DFT results

When the reaction MoCp(CO)2(NO)* → Mo(cyclo[CCHCHCHCH])(CO)2(NO)* + H* on Mo(110) precovered with 1.1 (Cp) per nm² (surface cell area 1.75 nm²) is calculated with optB88-vdW//rev-vdW-DF2 (remark: the same calculation in rev-vdW-DF2 missed its lab check on clean surfaces' barriers; the barrier may be too high, as the path starts above the reactants' lowest state; the clean surface's value is doubtful), the energy of the transition state less that on the clean surface, both relative to the gas is 0.10 eV.
When the reaction RuCp2* → Ru(Cp)* + (Cp)* on Ru(0001) precovered with 3.8 NH per nm² (surface cell area 1.59 nm²) is calculated with r2SCAN+rVV10//rev-vdW-DF2 (remark: the same calculation in rev-vdW-DF2 missed its lab check on clean surfaces' barriers; the saddle is mainly another motion than the bond's breaking; it binds differently on the clean surface; the clean surface's value is doubtful), the energy of the transition state less that on the clean surface, both relative to the gas is 0.64 eV.